Computed values

- TaNi2Pd (I4/mmm): DFT-r2SCAN ε_2 at 3 eV excluding the intraband (Drude) term 33, ε_2 at 5 eV excluding the intraband (Drude) term 9.8
- tetragonal TiMn₂Co₅ (I4/mmm, #139): DFT-r2SCAN ε_2 at 3 eV excluding the intraband (Drude) term 21, ε_2 at 5 eV excluding the intraband (Drude) term 7.6